Q: What does evGW0 from r2SCAN give for NaBiHf2O6 [Imm2]?
A: The smallest direct gap from eigenvalue self-consistent GW0 is 5.20 eV.